Computed values

We ran r²SCAN on Pt2Zn4GaAl (P-6m2) and found that its absorption cross section per unit volume of a small sphere in water from 400 to 700 nm is 13 μm²/μm³ and its absorption cross section per unit volume of a small sphere in water from 700 to 1350 nm is 7.6 μm²/μm³.

When ZrIr4Zn2Sn (P4/mmm) is calculated with r²SCAN, the absorption cross section per unit volume of a small sphere in water from 400 to 700 nm is 12 μm²/μm³ and the absorption cross section per unit volume of a small sphere in water from 700 to 1350 nm is 4.8 μm²/μm³.